First-principles data

r2SCAN+rVV10 run on monolayer SnSiSSe adopting the SnS structure, with Si and Se located above Sn and S, uniform polarization reversal at fixed lattice, at the transition state (remark: not checked against measurements) finished: Sn-Se distance (Sn with 5 neighbors) = 2.65 Å, shortest Sn-S distance (Sn with 5 neighbors) = 2.67 Å, longest Sn-S distance (Sn with 5 neighbors) = 3.36 Å, Si-S distance (Si with 5 neighbors) = 2.24 Å, shortest Si-Se distance (Si with 5 neighbors) = 2.68 Å, longest Si-Se distance (Si with 5 neighbors) = 3.33 Å